Simulation summary

| Crystal | Symmetry | System | lab value | Method | Remark | Result |
|---|---|---|---|---|---|---|
| Mg3ZnSi2O8 | Cm | - | - | HSE06 | - | ρ$_{calc}$ 4.383 g/cm^3; average nearest-neighbour interatomic distance 1.847 angstrom; cell parameter a 9.405 angstrom; unit-cell parameter b 2.760 angstrom; unit cell dimension c 9.415 angstrom; conventional unit-cell parameter β 90.01 deg |
| cubic CdS | F-43m, cubic | uniaxial [111] strain of +2.4%, laterally clamped | unstrained CdS (hawleyite, F-43m): refractive index 2.5 (at 589 nm); unstrained CdS (zincblende, F-43m): electronic permittivity 5.27 | LDA | doubtful | direction-averaged optical dielectric constant 6.702; isotropically averaged refractive index n(λ → ∞) 2.589 |
| V$_2$CN | Amm2, orthorhombic | - | - | LDA | - | density of states N(E) averaged over approximately E$_F$ ± 0.4 eV 0.474 states/eV per atom |
| BaSrCrTaO$_6$ | F-43m, cubic | - | - | HSE12 | not the ground state | net magnetization 0.3 μB per atom |
| MgCd3TeS2Se | Pm | - | - | PBEsol | - | longitudinal acoustic velocity (polycrystalline average) 3.857 km s⁻¹; polycrystalline transverse sound velocity 1.766 km s⁻¹; elastic-constant Debye temperature T$_D$ 196.8 K |
| Y$_2$AgAuTe | P-6m2, hexagonal | at a pressure of 1.5 GPa | - | PBEsol | - | density of states N(E) averaged over approximately E$_F$ ± 0.2 eV 0.996 states/eV per atom |
| BaSr$_2$CdTe$_4$ | P2/m, monoclinic | - | - | PBEsol | - | conduction-band effective mass 0.12 mₑ |
| PtPdGe$_4$ | P4/mmm, tetragonal | - | - | AM05 | - | average volume per atom 18 Å³/atom |